Simulation summary

Calculations on Ca3Y5As4 (space group R-3m) (no spin) with DFT-r2SCAN yield a heat of formation of -1.16 eV atom⁻¹.
With DFT-r2SCAN, we obtain for hexagonal Nb<sub>2</sub>CP (space group P6<sub>3</sub>/mmc, #194) a heat of formation of -0.89 eV atom⁻¹.
With DFT-r2SCAN, we obtain for tetragonal ThTiO<sub>4</sub> (thorium titanium oxide) (space group I4<sub>1</sub>/amd, #141) a heat of formation of -3.74 eV atom⁻¹.
With DFT-r2SCAN, we obtain for Li3In2Pb (space group P-3m1) a heat of formation of -0.33 eV atom⁻¹.
With r²SCAN+rVV10, we obtain for hexagonal TiTe (titanium monotelluride) (space group P6<sub>3</sub>/mmc, #194) a heat of formation of -0.78 eV atom⁻¹.
Calculations on rhombohedral ordered MgHf<sub>0.5</sub>Ti<sub>0.5</sub>O<sub>3</sub> (space group R3, #146) with r²SCAN+rVV10 yield a heat of formation of -3.37 eV atom⁻¹.
With r²SCAN+rVV10, we obtain for orthorhombic RbAgHgS<sub>2</sub> (rubidium silver mercury sulfide) (space group Cmme, #67) a heat of formation of -0.58 eV atom⁻¹.
With DFT-r2SCAN, we obtain for tetragonal intermetallic ScPd<sub>5</sub>Al<sub>2</sub> (space group I4/mmm, #139) a heat of formation of -0.94 eV atom⁻¹.
Calculations on tetragonal intermetallic Mg<sub>8</sub>PdHg (space group P4/mmm, #123) with DFT-r2SCAN yield a heat of formation of -0.19 eV atom⁻¹.
With optB86b-vdW, we obtain for Ca2PbI6 (space group R-3m) a heat of formation of -1.32 eV atom⁻¹.
With r²SCAN+rVV10, we obtain for monoclinic BaNb<sub>2</sub>O<sub>3</sub>N<sub>2</sub> (space group C2/m, #12) a heat of formation of -2.37 eV atom⁻¹.
Calculations on monoclinic Na<sub>2</sub>Li<sub>4</sub>Br<sub>3</sub>Cl<sub>3</sub> (space group Cm, #8) with DFT-PBEsol yield a heat of formation of -1.68 eV atom⁻¹.
Calculations on orthorhombic MnCrS<sub>2</sub> (manganese chromium sulfide) (space group Pmmn, #59) with DFT-r2SCAN yield a heat of formation of -0.95 eV atom⁻¹.
With DFT-PBEsol, we obtain for RbHTeO3 (space group P1) a heat of formation of -1.29 eV atom⁻¹.
Calculations on cubic CaTi<sub>2</sub>Al<sub>14</sub>Si<sub>6</sub> (calcium titanium aluminum silicide) (space group Fd-3m, #227) with DFT-PBEsol yield a heat of formation of -0.14 eV atom⁻¹.
Calculations on monoclinic Na<sub>2</sub>CuTaO<sub>4</sub> (sodium copper tantalum oxide) (space group P2/c, #13) with DFT-r2SCAN yield a heat of formation of -2.19 eV atom⁻¹.
With DFT-r2SCAN, we obtain for hexagonal ZrBeSi (zirconium beryllium silicide) (space group P-6m2, #187) a heat of formation of -0.78 eV atom⁻¹.
With DFT-r2SCAN, we obtain for monoclinic ScTaO<sub>3</sub>F<sub>2</sub> (space group C2/c, #15) a heat of formation of -3.54 eV atom⁻¹.
With DFT-r2SCAN, we obtain for Hg3O2Cl2 (space group I213) a heat of formation of -0.50 eV atom⁻¹.
With DFT-HSE06, we obtain for tetragonal Ta<sub>2</sub>O<sub>5</sub> (tantalum pentoxide) (space group I-4, #82) a heat of formation of -2.94 eV atom⁻¹. Experimentally, Ta2O5 (phase not stated) has a formation enthalpy of -2090 kJ/mol, or -3.09 eV/atom (298 K).
With DFT-r2SCAN, we obtain for TiP2S6 (space group Fdd2) a heat of formation of -0.70 eV atom⁻¹.
With r²SCAN+rVV10, we obtain for ThBiSb (space group P4/nmm) a heat of formation of -0.84 eV atom⁻¹.
Calculations on KCu4S3 (space group P4/mmm) with r²SCAN+rVV10 yield a heat of formation of -0.53 eV atom⁻¹.
Calculations on half-Heusler LiMgSb (space group F-43m, #216) with rev-vdW-DF2 yield a heat of formation of -0.60 eV atom⁻¹.
With r²SCAN+D3, we obtain for monoclinic BaN<sub>2</sub> (barium pernitride) (space group C2/m, #12) a heat of formation of -0.67 eV atom⁻¹. As measured, BaN2 (C2/c) has a formation enthalpy of -0.593 eV/atom (298 K).
Calculations on rhombohedral Na<sub>2</sub>Ca<sub>6</sub>N<sub>3</sub> (sodium calcium nitride) (space group R-3m, #166) with DFT-r2SCAN yield a heat of formation of -0.73 eV atom⁻¹.
With DFT-HSE06, we obtain for Rb2PtS (space group Cmcm) a heat of formation of -0.77 eV atom⁻¹.
Calculations on tetragonal Li<sub>2</sub>PdH<sub>4</sub> (lithium palladium hydride) (space group I4/mmm, #139) with DFT-r2SCAN yield a heat of formation of -0.34 eV atom⁻¹.
With DFT-PBEsol, we obtain for tetragonal intermetallic SrHg<sub>2</sub>Sn<sub>2</sub> (space group I4/mmm, #139) a heat of formation of -0.38 eV atom⁻¹.
With r²SCAN+rVV10, we obtain for tetragonal intermetallic BaPt<sub>2</sub>Al<sub>2</sub> (space group P4/nmm, #129) a heat of formation of -0.94 eV atom⁻¹.
With DFT-r2SCAN, we obtain for cubic intermetallic ZrBe<sub>13</sub> (space group Fm-3c, #226) a heat of formation of -0.21 eV atom⁻¹.
Calculations on Li7(CN2)3(N3) (space group P-1) with DFT-r2SCAN yield a heat of formation of -0.62 eV atom⁻¹.